When the CaSn3/AlGaAs2(110) metal-semiconductor junction is calculated with r2SCAN, the interface energy E_int is 0.40 J m-2.
When the Cd/GaN(10-10) metal-semiconductor junction is calculated with r2SCAN, the interface energy E_int is 1.31 J m-2.